Computed values

r2SCAN+U+rVV10 gives KVHCl2 in Cmcm a maximum atomic magnetic moment μ_max of 1.88 Bohr magnetons, a volume magnetization μ_0M of 0.00 T and an energy gain of the FM state over the most stable alternative spin configuration of -209 meV per magnetic atom. r²SCAN predicts that ScUO4 in P4/mmm (remark: the magnetic order is undecided) has a maximum atomic magnetic moment μ_max of 0.94 Bohr magnetons, a volume magnetization μ_0M of 0.17 T and an energy gain of the FM state over the most stable alternative spin configuration of 1 meV per magnetic atom. r²SCAN gives Li2AgO2 in Immm a maximum atomic magnetic moment μ_max of 0.41 Bohr magnetons, a volume magnetization μ_0M of 0.00 T and an energy gain of the FM state over the most stable alternative spin configuration of -13 meV per magnetic atom. r2SCAN+U predicts that beta-NiUO4 has a maximum atomic magnetic moment μ_max of 1.69 Bohr magnetons, a volume magnetization μ_0M of 0.00 T and an energy gain of the FM state over the most stable alternative spin configuration of -1 meV per magnetic atom. r²SCAN gives Zr6FeGa2 in P-62m a maximum atomic magnetic moment μ_max of 1.38 Bohr magnetons, a volume magnetization μ_0M of 0.00 T, a magnitude of the spin polarization at the Fermi level of 0.0 % and an energy gain of the FM state over the most stable alternative spin configuration of -11 meV per magnetic atom. r2SCAN+U predicts that CaLuCuFeO5 in Pmmm has a maximum atomic magnetic moment μ_max of 3.59 Bohr magnetons, a volume magnetization μ_0M of 0.00 T and an energy gain of the FM state over the most stable alternative spin configuration of -74 meV per magnetic atom. r2SCAN+U gives Pr4Co3O10 in I4/mmm (remark: 4f moments left out) a maximum atomic magnetic moment μ_max of 2.20 Bohr magnetons, a volume magnetization μ_0M of 0.29 T, a magnitude of the spin polarization at the Fermi level of 100 % and an energy gain of the FM state over the most stable alternative spin configuration of 5 meV per magnetic atom. r²SCAN predicts that Y2Co15Al2 in R-3m has a maximum atomic magnetic moment μ_max of 1.83 Bohr magnetons, a volume magnetization μ_0M of 1.12 T and a magnitude of the spin polarization at the Fermi level of 46 %.